crystal, functional, remark, "log10 of the first-order rate coefficient at the high-pressure limit, in s⁻¹, at 200 °C", "log10 of the first-order rate coefficient at the high-pressure limit, in s⁻¹, at 300 °C", "log10 of the first-order rate coefficient at the high-pressure limit, in s⁻¹, at 400 °C"
gas-phase reaction AsH2(CF3) → AsH + CHF3, transition-state theory on PBE0-D3(BJ), not checked against measurements; the products need a change of spin, -14.0, -9.2, -5.8
gas-phase reaction BiH2(NEtMe) → BiH3 + MeN=CHMe, transition-state theory on ωB97M(2)//PBE0-D3(BJ), not checked against measurements, -14.8, -9.9, -6.4
gas-phase reaction Sn(NiPr2)4 → Sn(NHiPr)(NiPr2)3 + propene, transition-state theory on ωB97M-V//PBE0-D3(BJ), not checked against measurements, -15.9, -10.7, -7.2
gas-phase reaction GeH3(CF3) → GeH2 + CHF3, transition-state theory on r²SCAN-D4//PBE0-D3(BJ), not checked against measurements, -12.0, -7.5, -4.3
gas-phase reaction SeHEt → SeH2 + C2H4, transition-state theory on ωB97M-V//PBE0-D3(BJ), not checked against measurements, -16.7, -11.5, -7.8
gas-phase reaction Hf(NEtMe)4 → HfH(NEtMe)3 + MeN=CHMe, transition-state theory on PBE0-D3(BJ), not checked against measurements; the saddle lies below the separated products, -6.1, -2.7, -0.3
the gas-phase reaction ZrCl3(NEt2) → ZrHCl3 + EtN=CHMe, transition-state theory on ωB97M-V//PBE0-D3(BJ), not checked against measurements; the saddle lies below the separated products, -5.7, -2.4, 0.0
gas-phase reaction HfCl3(OMe) → HfHCl3 + HCHO, transition-state theory on r²SCAN-D4//PBE0-D3(BJ), not checked against measurements; the saddle lies below the separated products, -15.0, -9.9, -6.4
the gas-phase reaction As(NHtBu)3 → As(NH2)(NHtBu)2 + Me2C=CH2, transition-state theory on r²SCAN-D4//PBE0-D3(BJ), not checked against measurements, -16.2, -11.0, -7.3
the gas-phase reaction Hf(NEt2)(OMe)3 → Hf(NHEt)(OMe)3 + C2H4, transition-state theory on r²SCAN-D4//PBE0-D3(BJ), not checked against measurements, -16.3, -11.1, -7.5
the gas-phase reaction Ti(OiPr)4 → Ti(OH)(OiPr)3 + propene, transition-state theory on ωB97M-V//PBE0-D3(BJ), not checked against measurements, -13.5, -8.6, -5.2
gas-phase reaction Sc(NHMe)3 → ScH(NHMe)2 + HN=CH2, transition-state theory on r²SCAN-D4//PBE0-D3(BJ), not checked against measurements; the saddle lies below the separated products, -6.1, -1.8, 1.1
gas-phase reaction TiCl3(OtBu) → TiCl3(OH) + Me2C=CH2, transition-state theory on ωB97M(2)//PBE0-D3(BJ), not checked against measurements, -3.5, -0.5, 1.7
gas-phase reaction In(OiPr) → In(OH) + propene, transition-state theory on ωB97M(2)//PBE0-D3(BJ), not checked against measurements, -15.7, -10.6, -7.0
gas-phase reaction P(OEt)3 → PH(OEt)2 + MeCHO, transition-state theory on PBE0-D3(BJ), not checked against measurements, -14.8, -9.9, -6.5
the gas-phase reaction SiH3(SH) → SiH2 + H2S, transition-state theory on PBE0-D3(BJ), not checked against measurements; the saddle lies below the separated products, -14.6, -9.1, -5.7
gas-phase reaction Y(NEtMe)3 → YH(NEtMe)2 + MeN=CHMe, transition-state theory on ωB97M(2)//PBE0-D3(BJ), not checked against measurements; the saddle lies below the separated products, 1.0, 4.4, 6.7
the gas-phase reaction BiH2(iBu) → BiH + isobutane, transition-state theory on CCSD(T)//PBE0-D3(BJ), not checked against measurements; the products need a change of spin, -2.7, 0.1, 2.1
gas-phase reaction SiH3(NHEt) → SiH4 + HN=CHMe, transition-state theory on r²SCAN-D4//PBE0-D3(BJ), not checked against measurements, -19.8, -14.1, -10.1
gas-phase reaction ZnH(OEt) → ZnH(OH) + C2H4, transition-state theory on ωB97M(2)//PBE0-D3(BJ), not checked against measurements, -14.9, -9.9, -6.4
gas-phase reaction Zn(iPr)2 → ZnH(iPr) + propene, transition-state theory on r²SCAN-D4//PBE0-D3(BJ), not checked against measurements, -5.5, -2.2, 0.1
gas-phase reaction SnH3(NMe2) → SnH4 + MeN=CH2, transition-state theory on r²SCAN-D4//PBE0-D3(BJ), not checked against measurements, -14.1, -9.3, -5.9
the gas-phase reaction SiH3(iBu) → SiH4 + Me2C=CH2, transition-state theory on ωB97M(2)//PBE0-D3(BJ), not checked against measurements, -21.5, -15.6, -11.4
gas-phase reaction Sn(nPr)4 → SnH(nPr)3 + propene, transition-state theory on ωB97M-V//PBE0-D3(BJ), not checked against measurements, -19.9, -13.9, -9.7